r2SCAN predicts that O-vacancy-assisted migration of O-site C in α-quartz SiO₂ (2- charge state) (remark: The r2SCAN search in the smaller supercell gave a path whose top lies 0.4 eV above this path's highest saddle in that same cell; In r2SCAN a form with the empty site further from the guest, or the host further rearranged, lies up to 0.8 eV below the lowest compact form; The r2SCAN search in 72 sites also met a path whose top is at only about 4.2 eV; The lowest form's or the saddle's largest moves, in the smaller cell and then in HSE06, add up to over 0.8 Å, so HSE06's value is less sure; this method missed its lab check) has a migration barrier (along [0 0 1]) of 4.44 eV. HSE06 predicts that a (100) slab of triclinic La₂W₂O₉ (outermost layer a half-occupied layer of O, subsurface a half-occupied layer of O and O, from the bulk band edges) has an ionization energy of 8.19 eV. r2SCAN gives a (001) slab of N-Nb₂O₅ [C2/m] (outermost layer 3 O, subsurface O, 3 O and 4 Nb) a filled surface states above valence top of 0.13 eV and a tensile surface stress averaged over directions of 2.7 N/m. HSE06 gives a (101̄1) slab of Mg₃BiSb [P3m1] (outermost layer Mg, subsurface Bi, from the bulk band edges) an ionization energy of 3.72 eV. r2SCAN predicts that a (111) slab of CsCl-type CoSi (outermost layer a half-occupied layer of Co, subsurface Si) has a tensile surface stress averaged over directions of 4.2 N/m. r2SCAN with HSE06 band edges predicts that a Fᵢ center in TbSF [P4/nmm] (remark: 4f levels left out) has a transition level above valence band (+1/-1) of 1.46 eV and a transition level below conduction band (+1/-1) of 0.71 eV. r2SCAN+rVV10 gives a (0001) slab of Sn₃As₂Se₆ [P3̄] (outermost layer a half-occupied layer of Sn, subsurface As) a tensile surface stress averaged over directions of 0.5 N/m. HSE06 predicts that an Oᵢ center in cuspidine-type Pr₄Ga₂O₉ (remark: 4f levels left out) has a transition level above valence band (+2/0) of 0.97 eV, a transition level below conduction band (+2/0) of 4.19 eV, a transition level above valence band (0/-2) of 2.31 eV and a transition level below conduction band (0/-2) of 2.84 eV.